## cubic perovskite LaTiO3, (210) facet, O (out of TiO2) termination above LaO and, on the other side, TiO (out of TiO2) termination above LaO
DFT-r2SCAN results
mean E_surf: 1.34 J/m²
average tensile surface stress (τ11 + τ22)/2: 2.0 N/m